At the CCSD(T)//PBE0-D3(BJ) level, the gas-phase reaction ZnMe(NEtMe) → ZnMe(NHMe) + C2H4 (remark: not checked against measurements) shows an activation enthalpy at 298 K (one step) of 263.1 kJ/mol.